1. Mg2LaPt2 (space group P2/m), Ca substituting for Mg, 1 in 12: HSE DOS near E_F (about ±0.4 eV) 0.443 states/eV per atom
2. D0a NbPt3 (100), t_film = 6.8 Å: r²SCAN DOS near E_F (about ±0.2 eV) 0.422 states/eV per atom
3. monoclinic In2Ga4PAs5 (space group No. 8), neutral Ga-site vacancy (site 3 of 4), 36-atom supercell, elemental reference states: LDA (remark: doubtful: it includes the strain energy of another functional's geometry) formation enthalpy 3.65 eV
4. monoclinic Sb4SSeTe4 (space group No. 8), 2D slab, 2 monolayers: HSE06@PBE (remark: doubtful) CBM depth below vacuum 3.89 eV